harmonic transition-state theory on r2SCAN+rVV10//rev-vdW-DF2 predicts that the reaction cyclo[C(CH2CH3)CH2CH2CHCH]* → EtCpH* + H* on Mo(110) (EtCpH: 1-ethylcyclopentadiene) (remark: the same calculation in rev-vdW-DF2 missed its lab check on barriers) has a decadic logarithm of the forward rate coefficient in s⁻¹ at 200 °C of 11.8, a decadic logarithm of the forward rate coefficient in s⁻¹ at 300 °C of 12.1, a decadic logarithm of the forward rate coefficient in s⁻¹ at 400 °C of 12.3 and a log10 of the reverse rate coefficient in s⁻¹ per surface site at 300 °C, for unit coverages of the reacting species of 6.4.

harmonic transition-state theory on rev-vdW-DF2 gives the reaction CH3C(C)CHCCH3* → CH3C(C)CHCCH2* + H* on Ru(0001) (remark: this method missed its lab check on barriers) a decadic logarithm of the forward rate coefficient in s⁻¹ at 200 °C of 10.7, a decadic logarithm of the forward rate coefficient in s⁻¹ at 300 °C of 11.1, a decadic logarithm of the forward rate coefficient in s⁻¹ at 400 °C of 11.4 and a log10 of the reverse rate coefficient in s⁻¹ per surface site at 300 °C, for unit coverages of the reacting species of 7.8.

harmonic transition-state theory on optB88-vdW//rev-vdW-DF2 gives the reaction Rh(acac)(CO)2* → Rh(acac)(CO)* + CO* on Rh(211) (acac: acetylacetonate) (remark: the same calculation in rev-vdW-DF2 missed its lab check on barriers) a decadic logarithm of the forward rate coefficient in s⁻¹ at 200 °C of 12.0, a decadic logarithm of the forward rate coefficient in s⁻¹ at 300 °C of 12.2, a decadic logarithm of the forward rate coefficient in s⁻¹ at 400 °C of 12.3, a log10 of the reverse rate coefficient in s⁻¹ per surface site at 300 °C, for unit coverages of the reacting species of 9.4 and a base-10 logarithm of the reactive sticking coefficient at 300 °C of 0.0.